compound	symmetry	method	remark	volume [Å³/atom]
PdRbCsH2	Cmcm, orthorhombic	LDA	-	23
Al2Zn2Ca	I4/mmm, tetragonal	r2SCAN+D4	-	19
Zn3Au3Ti	R-3, rhombohedral	PBEsol	-	16
InBiS3	Pnma, orthorhombic	HSE06	-	25
Zn6Ag5Au	Cmmm, orthorhombic	PBEsol	-	15
RbLiZnO2	C2/m	PBEsol	-	13
PbZn2Hf3	P4/mmm, tetragonal	HSE12s	-	20
TlHoS2	R-3m, rhombohedral	r²SCAN	not the ground state	26
Zn2SeTe	R3m	Stillinger-Weber (force field)	-	26
TaCaBa2O6	C2/m, monoclinic	SevenNet-l3i5 (machine-learned potential)	-	16
ScRbTe2	P63/mmc, hexagonal	PBEsol	-	33
Bi2Cs2O5	P1, triclinic	AM05	doubtful: a reported test of magnetic order or of stability may not show what is said of it	24
Y2O	Fddd, orthorhombic	SevenNet-0 (machine-learned potential)	-	20
ZnSr2O3	C2/c, monoclinic	r²SCAN	-	15
Zn2AlInN2O2	Pc	r²SCAN	-	12
Sn3Zr2S5Se5	Cm, monoclinic	r2SCAN+D3(BJ)	-	25